rhombohedral As2BiCa3H3Zn3 (R3, no. 146), on the lattice of Ca3Zn3BiSb2H3; HSE; theoretical bandgap energy 1.60 eV
rhombohedral Cu2Ni3 (R-3m, no. 166), at 8 GPa; PBEsol+SOC; theoretical bandgap energy 0.00 eV
orthorhombic In3O6Sc (Pmn21, no. 31); GW (G0W0 from r2SCAN); theoretical bandgap energy 2.74 eV
MgGeAs2 (I-42d); HSE; theoretical bandgap energy 1.52 eV
rhombohedral MgSe2Zn (R3m, no. 160), -3.6% biaxial strain in the (0001) plane; evGW0@r2SCAN; theoretical bandgap energy 3.40 eV
monoclinic CdCu2S2Se2Sn (C2, no. 5); M06-2X; theoretical bandgap energy 3.68 eV
MgO (Fm-3m), +3.6% biaxial strain in the (110) plane; HSE; theoretical bandgap energy 5.79 eV [measured: unstrained MgO (rock-salt, Fm-3m): band gap = 7.8 eV (approximate)]
AlSb, -3% uniaxial strain along [111]; r²SCAN; theoretical bandgap energy 1.19 eV [measured: unstrained AlSb (zincblende, F-43m): band gap = 1.6 eV (0 K)]